At the r²SCAN+U level, RbCoVO4 (space group P63) shows a band-edge d-orbital character (lesser of donor at the valence edge and acceptor at the conduction edge) of 54 %.
At the r²SCAN+U level, triclinic CoVO3 (space group No. 2) shows a band-edge d-orbital character (lesser of donor at the valence edge and acceptor at the conduction edge) of 9 %.
According to r²SCAN+U, rhombohedral CaCo3V4O12 (space group No. 148) has a band-edge d-orbital character (lesser of donor at the valence edge and acceptor at the conduction edge) of 5 %.
According to r²SCAN+U, MnTaO3F (space group Pc) has a band-edge d-orbital character (lesser of donor at the valence edge and acceptor at the conduction edge) of 55 %.
According to r²SCAN+U, rhombohedral K2MnV2O7 (space group No. 166) has a band-edge d-orbital character (lesser of donor at the valence edge and acceptor at the conduction edge) of 57 %.
At the r²SCAN+U level, rhombohedral Pb2MnWO6 (space group No. 148) shows a band-edge d-orbital character (lesser of donor at the valence edge and acceptor at the conduction edge) of 53 %.
At the r²SCAN+U level, tetragonal FeMoO4 (space group No. 119) shows a band-edge d-orbital character (lesser of donor at the valence edge and acceptor at the conduction edge) of 41 %.
At the r²SCAN+U level, trigonal Sr3MnNb2O9 (space group No. 164) shows a band-edge d-orbital character (lesser of donor at the valence edge and acceptor at the conduction edge) of 59 %.
At the r²SCAN+U level, CdFeMo2O8 (space group P2) shows a band-edge d-orbital character (lesser of donor at the valence edge and acceptor at the conduction edge) of 66 %.
According to r²SCAN+U, monoclinic CoVO3F (space group No. 7) has a band-edge d-orbital character (lesser of donor at the valence edge and acceptor at the conduction edge) of 65 %.
According to r²SCAN+U+rVV10, triclinic MnMoO4·H2O (space group No. 2) has a band-edge d-orbital character (lesser of donor at the valence edge and acceptor at the conduction edge) of 55 %.
According to r²SCAN+U, Mn2FeNbO6 (space group R3) has a band-edge d-orbital character (lesser of donor at the valence edge and acceptor at the conduction edge) of 7 %.
According to r²SCAN+U, monoclinic Li3FeNbO5 (space group No. 8) has a band-edge d-orbital character (lesser of donor at the valence edge and acceptor at the conduction edge) of 73 %.
At the r²SCAN+U level, triclinic Li3MnNbO5 (space group No. 2) shows a band-edge d-orbital character (lesser of donor at the valence edge and acceptor at the conduction edge) of 51 %.
According to r²SCAN+U, LiMnVO4 (space group Cmcm) has a band-edge d-orbital character (lesser of donor at the valence edge and acceptor at the conduction edge) of 52 %.
According to r²SCAN+U+rVV10, orthorhombic Mn2Mo2O7F2 (space group No. 44) has a band-edge d-orbital character (lesser of donor at the valence edge and acceptor at the conduction edge) of 45 %.